Simulation summary

1. amorphous indium zinc oxide with an atomic In:Zn ratio of 2:1, 9 non-hydroxyl O atoms (those within 4 Å of the defect) at interstitial H (charge -1; as a hydroxyl; nearest metals Zn at 2.1 Å, Zn at 2.4 Å, In at 2.7 Å, In at 2.8 Å and In at 2.9 Å): DFT (r2SCAN) (remark: not checked against measurements; a learned potential made the glass; it may ionize in a larger cell; metals trap two of the electrons, and in HSE06 such forms are almost never as stable as charge +1; without the cell's charged background, about 0.2 eV higher per unit of positive charge) average defect-induced change in the initial-state O 1s binding energy of the same atoms 0.05 eV
2. amorphous multicomponent oxide with In, Ga and Zn cations in a mole ratio of 2:1:2, 17 O atoms (those within 4 Å of the defect) at an O vacancy with one H 2.9 Å away (charge -1; as H on metal; the missing O was bonded to 2 Ga and 1 Zn; the metals nearest to the vacant site are In at 2.1 Å, In at 2.1 Å, Zn at 2.2 Å, Zn at 3.3 Å and Ga at 3.4 Å): DFT (r2SCAN) (remark: not checked against measurements; a learned potential made the glass; it may ionize in a larger cell; metals trap two of the electrons, and in HSE06 such forms are almost never as stable as charge +1; includes a lasting rearrangement of the glass; without the cell's charged background, about 0.2 eV higher per unit of positive charge) average defect-induced change in the initial-state O 1s binding energy of the same atoms 0.08 eV
3. amorphous Ga-Zn oxide (Ga:Zn = 1:5), 9 O atoms (those within 4 Å of the defect) at an O vacancy holding one H (charge +1; as H on metal; the missing O was bonded to 1 Ga and 2 Zn; nearest metals Zn at 1.7 Å, Zn at 1.8 Å, Ga at 2.9 Å, Zn at 3.0 Å and Zn at 3.5 Å): DFT (r2SCAN) (remark: not checked against measurements; a learned potential made the glass; without the cell's charged background, about 0.2 eV higher per unit of positive charge) average defect-induced change in the initial-state O 1s binding energy of the same atoms 0.05 eV
4. amorphous multicomponent oxide with In, Ga and Zn cations in a mole ratio of 5:1:6, 12 O atoms (those within 4 Å of the defect) at an O vacancy holding one H (charge +1; as H on metal; the missing O was bonded to 1 In and 2 Zn; nearest metals Zn at 1.9 Å, Zn at 2.0 Å, In at 2.3 Å, Zn at 2.8 Å and Zn at 3.1 Å): DFT (r2SCAN) (remark: not checked against measurements; a learned potential made the glass; includes a lasting rearrangement of the glass; without the cell's charged background, about 0.2 eV higher per unit of positive charge) average defect-induced change in the initial-state O 1s binding energy of the same atoms -0.04 eV
5. amorphous multicomponent oxide with In, Ga and Zn cations in a mole ratio of 1:4:1, 11 non-hydroxyl O atoms (those within 4 Å of the defect) at interstitial H (charge -1; as a hydroxyl; nearest metals Ga at 2.4 Å, Ga at 2.5 Å, In at 2.5 Å, Ga at 3.3 Å and Ga at 3.5 Å): DFT (r2SCAN) (remark: not checked against measurements; a learned potential made the glass; the structure isn't a minimum in HSE06; metals trap two of the electrons, and in HSE06 such forms are almost never as stable as charge +1; includes a lasting rearrangement of the glass; without the cell's charged background, about 0.2 eV higher per unit of positive charge) average defect-induced change in the initial-state O 1s binding energy of the same atoms -0.16 eV
6. amorphous gallium zinc oxide with an atomic Ga:Zn ratio of 5:1, 14 O atoms (those within 4 Å of the defect) at an O vacancy holding one H (charge -1; as H on metal; the missing O was bonded to 3 Ga; nearest metals Ga at 1.9 Å, Ga at 2.0 Å, Ga at 2.5 Å, Ga at 2.9 Å and Zn at 3.0 Å): DFT (r2SCAN) (remark: not checked against measurements; a learned potential made the glass; metals trap two of the electrons; includes a lasting rearrangement of the glass; without the cell's charged background, about 0.2 eV higher per unit of positive charge) average defect-induced change in the initial-state O 1s binding energy of the same atoms -0.21 eV
7. amorphous indium gallium oxide with an atomic In:Ga ratio of 1:2, 11 O atoms (those within 4 Å of the defect) at an O vacancy (charge +2; the missing O was bonded to 2 In and 1 Ga; nearest metals In at 2.2 Å, In at 2.3 Å, Ga at 2.8 Å, Ga at 3.3 Å and Ga at 3.5 Å): DFT (r2SCAN) (remark: not checked against measurements; a learned potential made the glass; includes a lasting rearrangement of the glass; without the cell's charged background, about 0.2 eV higher per unit of positive charge) average defect-induced change in the initial-state O 1s binding energy of the same atoms 0.10 eV
8. amorphous multicomponent oxide with In, Ga and Zn cations in a mole ratio of 2:1:3, 20 non-hydroxyl O atoms (those within 4 Å of the defect) at an O vacancy holding two H (charge +2; as one H on metal and a hydroxyl; the missing O was bonded to 4 In; nearest metals In at 2.2 Å, In at 2.2 Å, In at 2.5 Å, Zn at 3.0 Å and In at 3.1 Å): DFT (r2SCAN) (remark: not checked against measurements; a learned potential made the glass; includes a lasting rearrangement of the glass; without the cell's charged background, about 0.2 eV higher per unit of positive charge) average defect-induced change in the initial-state O 1s binding energy of the same atoms 0.16 eV